Task: estimate the r2SCAN+rVV10 result for TeSO [P21].
Answer: average volume per atom 23.4 Å3/atom

Q: What does DFT (r2SCAN) give for CaAu₃BiF₂ [P4̄m2]?
A: The average volume per atom is 20.0 Å3/atom.